With HSE06 on r²SCAN geometries, we obtain for an O atom (bonded to 3 In and 1 Ga; 3.23 Å from the defect) at an O vacancy holding one H (charge -1; as H on metal; the missing O was bonded to 1 In, 1 Ga and 1 Zn; nearest metals In at 1.9 Å, Ga at 2.1 Å, Zn at 2.1 Å, Ga at 2.8 Å and Ga at 3.2 Å) in amorphous InGaZnO4 (remark: such values missed their lab check; a learned potential made the glass; it may ionize in a larger cell; metals trap two of the electrons, and in HSE06 such forms are almost never as stable as charge +1) a C_Q(¹⁷O) of 2.43 MHz.